First-principles data

a cluster of 2 Cu atoms on a WSe2 monolayer (unreacted with the surface) was studied in GGA-PBEsol (remark: the same calculation in r2SCAN+rVV10 missed its lab check), where its energy of the heaped or upright form less the flat-lying form equals -0.11 eV.
CNH* → NH* + C* on Ni/Si-terminated NiSi(111) was studied in RPBE//rev-vdW-DF2, where its activation barrier relative to the adsorbed reactant equals 1.49 eV.
adsorbed CHCH(C)O on Rh(211) was studied in rev-vdW-DF2, where its net atoms-in-molecules (AIM) charge of the adsorbate equals -0.83 e, its adsorbate-induced work function change, one adsorbate per 1.07 nm² equals -0.01 eV and its harmonic ν_max of the adsorbate equals 2916 cm-1.
solid Li8(OtBu)8 (molecular crystal, space group I-4, 1 formula unit per primitive cell) was studied in rev-vdW-DF2 (remark: this method missed its lab check on differences between like compounds; melting and decomposition are ignored; this method overstates metal-organics' vapor pressures, on average over tenfold; the crystal's structure is less sure, from a coarse mesh; this functional's sublimation energies depend on the pseudopotentials), where its log10 vapour pressure (Pa) at 25 °C equals -10.7, its log10 vapour pressure (Pa) at 200 °C equals 0.4, its log10 vapour pressure (Pa) at 250 °C equals 2.2, its log10 vapour pressure (Pa) at 300 °C equals 3.7 and its sublimation temperature T_sub at a vapour pressure of 1 mmHg equals 520 K.
Within HSE, copper on the silicon site (Cu_Si) in alpha-quartz silica (charge -2, spin 1/2, about C2 symmetry, nucleus: O with 1 Si at 1.55 Å and 1 Cu at 1.87 Å, 1.87 Å from the atom with the most spin, mean of 2 alike) is found to have an atomic p spin population ρ_p (PAW sphere) of 0.035 electrons.
Within r²SCAN, oxygen vacancy with incorporated sulfur near the interface between amorphous HfO2 and the amorphous In3GaZn2O8 beneath it (0.1 Å into the amorphous HfO2 from interface 1) (remark: one site in one model; a lower structure may be missing; includes a wider rearrangement of the stack; not checked against measurements) is found to have a passivation reaction energy (negative if exothermic) exchanging atoms with orthorhombic S8 (Fermi level at mid-gap of amorphous In3GaZn2O8) of 1.50 eV and a H2S passivation energy with H2 as by-product, negative when exothermic, Fermi level mid-gap in amorphous In3GaZn2O8 of 1.78 eV.
Within r²SCAN+rVV10, the reaction O-GaEt2* + H2O → O-GaEt(OH)* + C2H6 (co-reactant's ligand exchange; following O-H* + GaEt3 → O-GaEt2* + C2H6; the grafted Ga is bonded to one O and one OH of the surface) on hydroxylated wurtzite ZnO(0001) (5.6 bridging OH nm⁻²) (1.08 nm² cell) (remark: the polar slab has an unscreened field; the saddle covers only a later part of the step) is found to have a d(Ga–O) at the TS (bond formed) of 1.89 Å, a d(H–O) at the TS (bond formed) of 0.97 Å, a d(H–C) at the TS (bond formed) of 1.33 Å, a TS bond length of the shorter of the two O–H bonds that are cleaved of 1.34 Å, a transition-state interatomic distance of the O–H bond broken in the reaction, larger of two values of 3.04 Å and a d(Ga–C) at the TS (bond cleaved) of 2.25 Å.
An O atom (bonded to 1 In, 1 Ga and 2 Zn; 2.95 Å from the defect) at an O vacancy holding two H (charge 0; as two H on metals; the missing O was bonded to 2 In, 1 Ga and 1 Zn; nearest metals Zn at 1.9 Å, In at 2.2 Å, Ga at 2.3 Å, In at 2.6 Å and Zn at 3.1 Å) in amorphous 2:1:2 indium-gallium-zinc oxide was studied in r²SCAN (remark: not checked against measurements; a learned potential made the glass; includes a lasting rearrangement of the glass; with the core hole its sign may differ), where its initial-state O 1s core-level binding energy shift relative to the O average in the defect-free film equals 0.27 eV and its change in the atom's initial-state O 1s binding energy on introducing the defect equals 0.03 eV.
The etch step (*Si)GeF3 + HF(g) → *SiH + GeF4(g) (HF breaking the last Ge-Si back bond; once the site has reacted with 2 HF) on Si0.5Ge0.5(100)-2×1 capped with one H per dimer atom (at a site where one Ge atom starts bonded to F at 1.72, F at 1.74, F at 1.74, Si at 2.39 Å, 1.22 nm² cell) was studied in HSE06-D3(BJ)//r²SCAN+rVV10 (remark: r2SCAN+rVV10 missed its lab check on barriers; a lower path may exist; one random arrangement of the alloy), where its activation energy from the adsorbed state equals 2.21 eV, its transition state energy with respect to the separated reactants equals 1.87 eV and its backward barrier from the adsorbed product state equals 1.83 eV.
Within B3LYP-D4/C-PCM with no outer waters, the [MoO2F4]³⁻ trianion in the aqueous phase (distorted octahedral, doublet) is found to have a ZPVE of 30.3 kJ mol⁻¹ and a number of atoms coordinated to Mo of 6.
gaseous PMe2(NEt2) (name: (diethylamino)dimethylphosphine) was studied in ωB97X-D3(BJ), where its zero-point energy equals 5.897 eV.
the gas-phase dissociation GaCl3(NMe3)⁻ → GaCl2(NMe3)⁻ + Cl was studied in ωB97M-V//ωB97X-D3(BJ) (remark: not checked against measurements), where its energy change on dissociation at 0 K equals 2.76 eV.
Within HSE06 on r²SCAN geometries, (10-10) cleavage through a layer of interstitial H in hexagonal aluminum nitride (P63mc) (wurtzite structure, 1.62 H per nm² or 1 per 4 primitive cells of the plane, neutral cell, cut between atomic planes 1.79 Å apart, with Al and N outermost on both sides) (remark: not checked against measurements; may depend on the slab's thickness) is found to have a change in relaxed ideal work of fracture per H atom (energy at the new surface minus that in the bulk, negative if embrittling) of -3.19 eV, a relative change in relaxed W_sep vs. the pure crystal of -17.7 % and an energy per unit cross-sectional area to cleave into two relaxed surfaces of 3.85 J m-2.
An In atom (bonded to 6 O; 3.80 Å from the defect) at an O vacancy (charge 0; the missing O was bonded to 2 Ga and 1 Zn; nearest metals Ga at 1.3 Å, Ga at 1.3 Å, Zn at 3.0 Å, Zn at 3.0 Å and Zn at 3.5 Å) in amorphous 1:3:6 indium-gallium-zinc oxide was studied in LAK on r²SCAN geometries (remark: such values missed their lab check, which had only other elements; a learned potential made the glass; includes a lasting rearrangement of the glass), where its ¹¹⁵In NMR quadrupolar coupling parameter C_Q equals -230 MHz.
Within r²SCAN+rVV10, pseudomorphic Re on Nb(110) (remark: this method missed its lab check on wetting) is found to have a per-atom energy of deposited monolayer 1 relative to the unstrained bulk metal (negative if the film wets the substrate) of 0.33 eV, a layer 2 addition energy per atom, relative to the equilibrium bulk metal of 0.62 eV, a layer 3 addition energy per atom, relative to the equilibrium bulk metal of 0.15 eV, an areal energy cost of depositing the first monolayer from the bulk metal (negative if favorable) of 0.68 J m-2, a per-atom atomization energy of the first adsorbed monolayer, to free atoms and the bare substrate of 7.64 eV and an energy per atom to bury the first monolayer beneath the top substrate layer of -0.57 eV.
Within HSE, the nitrogen–oxygen complex (N_C–O_C) in 4H-silicon carbide (4H polytype, charge 0, spin 1/2, on the hexagonal site of C and the quasi-cubic site of C, about Cs symmetry, nucleus: Si with 3 C at 1.86 to 2.00 Å and 1 Si at 2.47 Å, 2.47 Å from the atom with the most spin) (remark: this charge is never the stable one) is found to have a net spin within the atom's Voronoi cell of 0.016 electrons, a s-orbital spin population in the atom's PAW sphere of 0.003 electrons, an atomic p spin population ρ_p (PAW sphere) of 0.004 electrons and an integrated d spin density inside the atomic PAW sphere of 0.002 electrons.
Within harmonic transition-state theory on r²SCAN+rVV10//rev-vdW-DF2, the reaction TiCpCl3* + SiCl3* → TiCpCl2* + SiCl4* on Si-terminated C54-TiSi2(111) (remark: the same calculation in rev-vdW-DF2 missed its lab check on barriers; DFT didn't follow the whole path; further bonds break past the saddle) is found to have a log10 k_fwd (s⁻¹ per site, unit coverages) at 200 °C of 3.9, a log10 k_fwd (s⁻¹ per site, unit coverages) at 300 °C of 5.2, a log10 k_fwd (s⁻¹ per site, unit coverages) at 400 °C of 6.2 and a log10 of the reverse rate constant in s⁻¹ at 300 °C, per site at unit coverages of 8.6.
Nickel on the hafnium site (Ni_Hf) in monoclinic hafnium oxide (P21/c) (net spin 1 μB at charge +1 and 2 μB at charge 0) was studied in HSE (remark: the same atoms are lower as another defect; the spin is unsure; such values missed their lab check), where its full width at half maximum of the emission band at 0 K for electron capture at charge +1 equals 0.59 eV.
surface decomposition of CH3I* to CH3* + I* on the Si termination of CoSi2(111) was studied in RPBE//rev-vdW-DF2 (remark: the reactant is unbound in this method, so this means little), where its activation barrier relative to the adsorbed reactant equals 0.75 eV.
Within a collision-limit estimate on ωB97M-V//PBE0-D3(BJ), the gas-phase reaction PMe2Et → PMe2 + Et (remark: not checked against measurements) is found to have an upper-bound log10 k(p→∞) at 200 °C, with k in s⁻¹ of -13.4, an upper-bound log10 k(p→∞) at 300 °C, with k in s⁻¹ of -7.7 and an upper-bound log10 k(p→∞) at 400 °C, with k in s⁻¹ of -3.6.
an interstitial H2 molecule in 2:3:1 amorphous In-Ga-Zn oxide (ratio In:Ga:Zn) (Fermi level at the conduction band minimum, against H2 gas) was studied in HSE06 (relaxed in HSE06) (remark: a learned potential made the glass; not checked against measurements), where its standard deviation in the energy of formation of non-dissociated H2 across sites adjoining voids (net charge 0) equals 0.15 eV.
The reaction Mo(CO)6 → Mo(CO)5* + CO* at a full inhibitor layer of 1-hexyne (bound by BuCCH → C6H9* + ½ H2; 5.4 per nm²), less one molecule per cell, on clean tungsten (110) surface (1.48 nm² cell, gas at 10 Pa) was studied in transition-state theory on rev-vdW-DF2//r²SCAN+rVV10 (remark: not checked against measurements; a structure isn't fully relaxed; an upper limit; from a constrained structure, not a true saddle; other bonds change too; the top may be a constrained point on the way into the layer; the true top may be higher; with estimated vibrations), where its log10 of the reaction probability at 250 °C equals -23.4.
Within LAK + Landauer transport, H at the Σ3 (111)[1-10] symmetric tilt grain boundary in bcc Mo (interstitial, 2.91 solute atoms per nm²) (remark: the same calculation in r2SCAN missed its lab check on pure metals' clean boundaries) is found to have a Δγ_GB (specific resistance change from the clean GB) of 0.092 fΩ m², an area-normalized resistance of 0.896 fΩ m², a 1 − T̄ (T̄ = mean electron transmission probability) of 51.0 % and a Landauer conductance per unit area of 0.5696 ×10¹⁵ S/m².
iPrOH adsorbed on Ge(100)-(2×1), with one H on each dimer atom (coverage 0.78 per nm², intact) was studied in r²SCAN+rVV10, where its surface distortion energy equals 0.01 eV, its energy cost of distorting the adsorbate from its free geometry to its adsorbed geometry equals 0.01 eV, its interaction energy between the deformed adsorbate and the deformed surface equals -0.39 eV and its E_c^nl contribution to E_ads equals -0.24 eV.